r2SCAN+rVV10 with HSE06 band edges predicts that an arsenic-on-zinc antisite (AsZn) in rhombohedral ZnK4As2 (R-3m, #166) has an unpaired electron count at charge +1 of 0.00 and an unpaired electron count at charge 0 of 1.
r2SCAN+rVV10 with HSE06 band edges predicts that a tellurium-on-mercury antisite (TeHg) in tetragonal ordered Hg0.25Cd0.75Te (P-4m2, #115) (remark: further charges may be stable) has an unpaired electron count at charge +2 of 0.00, an unpaired electron count at charge +1 of 1, an unpaired electron count at charge 0 of 0.00 and an unpaired electron count at charge -2 of 0.00.
r2SCAN with HSE06 band edges gives Co on Mg's site in SrMgSbF (P4/nmm) (remark: further charges may be stable) an unpaired electron count at charge 0 of 3 and an unpaired electron count at charge -1 of 2.
r2SCAN with HSE06 band edges gives the germanium vacancy (VGe) in orthorhombic Ge2ON2 (Cmc2_1, #36) (remark: further charges may be stable) an unpaired electron count at charge +2 of 0.00, an unpaired electron count at charge +1 of 1, an unpaired electron count at charge 0 of 0.00, an unpaired electron count at charge -2 of 0.00 and an unpaired electron count at charge -4 of 0.00.
r2SCAN with HSE06 band edges predicts that a tantalum-on-indium antisite (TaIn) in wolframite indium tantalate (P2/c, #13) has an unpaired electron count at charge +2 of 0.00, an unpaired electron count at charge +1 of 1 and an unpaired electron count at charge 0 of 2.
r2SCAN with HSE06 band edges gives manganese on the beryllium site (MnBe) in orthorhombic Be2PN3 (Cmc2_1, #36) an unpaired electron count at charge +3 of 2, an unpaired electron count at charge +2 of 3, an unpaired electron count at charge +1 of 4, an unpaired electron count at charge 0 of 5, an unpaired electron count at charge -1 of 4 and an unpaired electron count at charge -2 of 3.
r2SCAN with HSE06 band edges predicts that Li on Zn's site in Mg2ZnSeS2 (Cmc21) (remark: further charges may be stable) has an unpaired electron count at charge 0 of 1 and an unpaired electron count at charge -1 of 0.00.
r2SCAN+rVV10 with HSE06 band edges predicts that the hydrogen interstitial (H_i) in hexagonal Rb2S2 (rubidium disulfide) (P-62m, #189) has an unpaired electron count at charge +1 of 0.00, an unpaired electron count at charge 0 of 1 and an unpaired electron count at charge -1 of 0.00.
r2SCAN with HSE06 band edges gives Ge on Mg's site in MgGeN2 (I-42d) an unpaired electron count at charge +2 of 0.00, an unpaired electron count at charge +1 of 1 and an unpaired electron count at charge 0 of 0.00.
r2SCAN with HSE06 band edges gives europium on the magnesium site (EuMg) in orthorhombic MgSeO3 (magnesium selenite) (Pnma, #62) (remark: further charges may be stable) an unpaired electron count at charge +1 of 6, an unpaired electron count at charge 0 of 7 and an unpaired electron count at charge -2 of 7.
r2SCAN+rVV10 with HSE06 band edges gives chromium on the magnesium site (CrMg) in MgEr2Se4 spinel an unpaired electron count at charge +2 of 2, an unpaired electron count at charge +1 of 3, an unpaired electron count at charge 0 of 4 and an unpaired electron count at charge -1 of 5.
r2SCAN with HSE06 band edges gives magnesium on the aluminum site (MgAl) in monoclinic ordered Ga0.75Al0.25N (Cm, #8) (remark: further charges may be stable) an unpaired electron count at charge 0 of 1 and an unpaired electron count at charge -1 of 0.00.
r2SCAN with HSE06 band edges gives nitrogen on the sulfur site (NS) in orthorhombic ZnY2S4 (Pnma, #62) (site 4c at 0.41 0.25 0.27) an unpaired electron count at charge +2 of 1, an unpaired electron count at charge +1 of 0.00, an unpaired electron count at charge 0 of 1 and an unpaired electron count at charge -1 of 0.00.
r2SCAN with HSE06 band edges gives interstitial rhodium (Rh_i) in rhombohedral RhF3 (rhodium trifluoride) (R-3c, #167) an unpaired electron count at charge +3 of 0.00, an unpaired electron count at charge +2 of 1, an unpaired electron count at charge +1 of 4 and an unpaired electron count at charge 0 of 5.
r2SCAN+rVV10 with HSE06 band edges predicts that Cl vacancy in TlRe3Se4Cl2 (P-1) (site 2i at 0.08 0.92 0.24) has an unpaired electron count at charge +1 of 0.00 and an unpaired electron count at charge 0 of 1.
r2SCAN with HSE06 band edges predicts that a tungsten-on-magnesium antisite (WMg) in monoclinic Ca2MgWO6 (calcium magnesium tungstate) (P2_1/c, #14) has an unpaired electron count at charge -2 of 0.00.
r2SCAN with HSE06 band edges gives Al on Mg's site in Ag2MgGeS4 (I-4) an unpaired electron count at charge +1 of 0.00, an unpaired electron count at charge 0 of 1 and an unpaired electron count at charge -1 of 0.00.
r2SCAN with HSE06 band edges gives Zr vacancy in ZrO2 (Pca21) (remark: further charges may be stable) an unpaired electron count at charge +2 of 0.00, an unpaired electron count at charge +1 of 1, an unpaired electron count at charge -1 of 1, an unpaired electron count at charge -2 of 0.00 and an unpaired electron count at charge -4 of 0.00.
r2SCAN with HSE06 band edges gives europium on the silver site (EuAg) in tetragonal silver gallium sulfide (remark: further charges may be stable) an unpaired electron count at charge +1 of 7.
r2SCAN with HSE06 band edges predicts that chlorine on the selenium site (ClSe) in cubic RuSe2 (ruthenium diselenide) (Pa-3, #205) has an unpaired electron count at charge +1 of 0.00 and an unpaired electron count at charge 0 of 1.
r2SCAN+rVV10 with HSE06 band edges gives aluminum on the silicon site (AlSi) in monoclinic BaGeSiS4 (P2_1/m, #11) an unpaired electron count at charge +1 of 0.00, an unpaired electron count at charge 0 of 1 and an unpaired electron count at charge -1 of 0.00.
r2SCAN+rVV10 with HSE06 band edges predicts that F on Te's site in sulvanite-type Cu3VTe4 (P-43m) has an unpaired electron count at charge +1 of 0.00, an unpaired electron count at charge 0 of 1 and an unpaired electron count at charge -1 of 2.
r2SCAN+rVV10 with HSE06 band edges predicts that nickel on the indium site (NiIn) in orthorhombic KInBr4 (potassium tetrabromoindate) (Pnna, #52) (remark: further charges may be stable) has an unpaired electron count at charge 0 of 3 and an unpaired electron count at charge -1 of 2.
r2SCAN with HSE06 band edges predicts that potassium on the barium site (KBa) in hexagonal HfBaSi3O9 (P-6c2, #188) (remark: further charges may be stable) has an unpaired electron count at charge 0 of 1 and an unpaired electron count at charge -1 of 0.00.